| Crystal | Symmetry | Functional | Electronic density of states at the Fermi level N(E_F) [per eV per atom] |
|---|---|---|---|
| WMnIr2 | I4/mmm | DFT (r2SCAN) | 0.64 |
| LaRhBi2 | I4/mmm | r²SCAN+rVV10 | 0.65 |